Simulation summary

4H-Ag; GFN1-xTB (tight binding); compression modulus: 112 GPa; vs expt.: Ag (fcc, Fm-3m): bulk modulus 103.6 GPa (298 K)
NaLiTa₂O₆ (R3); DFT (LDA); electron band mass: 0.86 m0
Ag₂SiO₃ (Cmcm); DFT-PBEsol; harmonic mean of the directional hole effective masses: 1.135 m0
Ga3Al3N3As2P (P31m), -2.4% biaxial strain in the (0001) plane; DFT-PBEsol; cell volume per atom: 16 A^3/atom
HfZr₃Se₆S₂, sheet; DFT (LDA); IP: 5.8 eV
TaW₂Mo (P2/m), -1% uniaxial deformation along [010]; WC; density of states N(E) averaged over approximately EF ± 0.2 eV: 0.378 states/eV per atom; average vF: 7.780 10⁵ m/s
YAlO₃ (Imma), -2.25% uniaxial deformation along [100]; DFT-PBEsol; electron band mass: 0.80 m0
ordered AlP₀.₅As₀.₅ (P3m1); PET-OMAD-S (machine-learned potential); cell volume per atom: 22 A^3/atom